[r²SCAN] Ni7PtAl4 intermetallic [Pm]: cell volume per atom = 12 Å^3/atom
[r2SCAN+rVV10] TaNb3Ni16Al4 intermetallic [P-43m]: enthalpy of formation = -0.3 eV atom⁻¹
[GGA-PBEsol] Mo3Cr4 [I4/mmm]: cell volume per atom = 13 Å^3/atom
[PET-OMAD-S (machine-learned potential)] Ga7N3As4 [R3]: polycrystalline shear modulus in the Voigt-Reuss-Hill approximation = 55.65 GPa, E_VRH = 140.5 GPa, elastic tensor component C11 = 185.4 GPa, elastic tensor component C12 = 60.85 GPa, elastic tensor component C13 = 47.80 GPa, elastic tensor component C33 = 201.2 GPa
[GGA-PBEsol] AgIn2PSe2(100) surface [I-4m2], 4.2 Å thin film: ionization potential = 4.6 eV
[rVV10] W3S4Te2 [Cm], sheet, 2 layers (remark: doubtful): conduction band minimum below the vacuum level = 3.3 eV
[LAK] TlAlI4 [P21/c], Te substituting for I (site 1 of 4), 1 in 16: M_tot per cell = 1 μB, maximum atom-resolved spin moment = 0.432 μB
[HSE] Zr4CuC2N(11-20) surface [R-3m], 8.2 Å thin film: N(E) within ~0.2 eV of E_F = 0.311 states/eV per atom
[SG4] cesium silver copper bromide (Cs2AgCuBr6) [I4/mmm]: enthalpy of formation = -1.0 eV atom⁻¹
[HSE12s] yttrium manganese ruthenium carbide (YMnRuC2) [I-4m2], Mo_Ru defect, 1 of 5 replaced (remark: doubtful: it relaxed to a cell whose proportions differ from the given one's by over 8%): N(E) within ~0.4 eV of E_F = 0.257 states/eV per atom, spin polarisation of the electronic states near the Fermi level = -6.26 %, M_tot per cell = 13.75 μB, maximum atom-resolved spin moment = 3.520 μB
[r²SCAN] Ti6Sn2Pt intermetallic [P-62m]: enthalpy of formation = -0.5 eV atom⁻¹
[r2SCAN+SOC] hafnium tungsten carbide (HfW3C4) [P-1], Nb_W defect (site 2 of 2), 1 of 12 replaced (remark: doubtful: the cells may differ in a second way, such as a distortion that only some of them made, so their differences needn't come from the stated change): N(E) within ~0.4 eV of E_F = 0.286 states/eV per atom
[GGA-PBEsol] Ta4NbW11 [P-4m2]: bulk modulus K = 285 GPa
[PBEsol+DMFT] TiAuZn2 intermetallic [F-43m], (110) facet, 4.4 Å thin film: calculated E_g = 0.0 eV
[r²SCAN] Fe3Ga2 intermetallic [R-3m], (10-11) facet, 10.1 Å thin film: N(E) within ~0.2 eV of E_F = 0.467 states/eV per atom, spin polarisation of the electronic states near the Fermi level = -23.46 %, maximum atom-resolved spin moment = 2.953 μB
[HSE] chromium molybdenum arsenide (CrMoAs2) [Pmc21], (010) facet, 18.7 Å thin film: N(E) within ~0.2 eV of E_F = 0.410 states/eV per atom
[r²SCAN] silver arsenide (Ag8As) [I4/mmm], Li_Ag defect (next to 11 Ag and 1 As), 1 of 24 replaced: unit-cell parameter a = 8.696 angstrom, unit cell dimension c = 4.134 angstrom, average distance from the dopant site to its 12 nearest neighbors = 2.879 angstrom, ΔV/V (per-atom volumes) = -0.598 %
[PET-MAD-S 1.6 (machine-learned potential)] Zr3Ti2Zn [P4/mmm]: enthalpy of formation = -0.1 eV atom⁻¹
[HSE] mercury zinc telluride (Hg3Zn2Te5) [C2], (100) facet, 5.0 Å thin film: E_surf = 0.3 J/m²
[r²SCAN] Y2AuP2O(110) surface [C2/m], 11.5 Å thin film: E_surf = 1.2 J/m²
[MN15] VAl2B2O7 [R32]: calculated maximum gap around the Fermi energy = 5.104 eV, calculated energy gap between occupied and unoccupied states = 5.104 eV, maximum atom-resolved spin moment = 2.619 μB
[r²SCAN] HfTaSe [P4/nmm], neutral Se interstitial, 24-atom cell, from the pure elements (remark: doubtful: it includes the strain energy of another functional's geometry): defect formation energy = 2.6 eV
[HSE] magnesium antimonide (Mg15Sb) [P-6m2], neutral Ar_i defect, 48-atom supercell: N(E) within ~0.4 eV of E_F = 0.338 states/eV per atom
[LDA] Y3Rh2Au3 intermetallic, thin film exposing the (10-10) face, slab thickness of about 12 Å, surface indexed in the ordered cell: calculated E_g = 0.0 eV